First-principles data

* tetragonal TiRu5Si4 (#123): SOGGA (remark: doubtful: it includes the strain energy of another functional's geometry) formation energy per atom -0.80 eV/atom
* tetragonal Mn2Pd3 (#139): MACE-MPA-0 (machine-learned potential) (remark: not the ground state) lowest q = 0 optical phonon frequency ν_opt (minus sign if imaginary) 100.3 cm^-1
* Ta7W5 (Cmmm), neutral Ta vacancy (next to 7 Ta and 7 W), 24-atom cell, W-rich: mBEEF (remark: doubtful: it includes the strain energy of another functional's geometry) E_f 4.28 eV
* tetragonal Au2Sn (#139), (101) surface, slab thickness = 13.6 Å: r2SCAN+SOC density of states within about 0.2 eV of the Fermi energy 0.330 states/eV per atom
* HfNb2B4 (Immm): r2SCAN+SOC density of states within about 0.4 eV of the Fermi energy 0.166 states/eV per atom
* MgPd6Ga8, film with its surfaces parallel to the (10-11) planes, around 12 Å in thickness, indices relative to the ordered structure's axes: PBEsol vacuum work function 4.53 eV
* Nb4V2C3, film with its surfaces parallel to the (10-10) planes, approximately 9 Å in thickness, {11-20}-oriented in the parent hexagonal frame, tungsten in place of the outermost niobium: PBEsol magnetic moment 0.11 Bohr magnetons per atom
* IrCu7 (Fm-3m), neutral Ir vacancy, 32-atom cell: PBEsol density of states within about 0.4 eV of the Fermi energy 0.491 states/eV per atom
* monoclinic Sc2CoSiGe (#12): r2SCAN+rVV10 formation energy per atom -0.86 eV/atom
* monoclinic In2Al (#15), (001) surface, slab thickness = 6.7 Å: PET-MAD-S 1.6 (machine-learned potential) (remark: doubtful) surface energy σ 0.50 J m-2
* trigonal BaCaZn2Ge2 (#164), neutral calcium-on-barium antisite defect (Ca_Ba), calculated in a cell of 24 atoms: mBEEF density of states within about 0.4 eV of the Fermi energy 0.229 states/eV per atom
* monoclinic InRhBr6 (#5), 2D form, 1L nanosheet: rev-vdW-DF2 formation energy per atom -0.82 eV/atom
* trigonal Ta3V8Au (#156): PBEsol formation energy per atom -0.05 eV/atom
* tetragonal MnCo3 (#139), (100) surface, slab thickness = 8.6 Å: r2SCAN magnetic moment 2.22 Bohr magnetons per atom
* tetragonal Sr2LaCoMnO7 (#107), neutral strontium vacancy defect (Vac_Sr) (9-fold site), calculated in a cell of 48 atoms: PBEsol (remark: doubtful) electron spin polarization in an energy window around E_F -31.38 %, net spin magnetisation per cell 16.55 Bohr magnetons
* rhombohedral SrPtAl2 (#166): TASK density of states within about 0.4 eV of the Fermi energy 0.573 states/eV per atom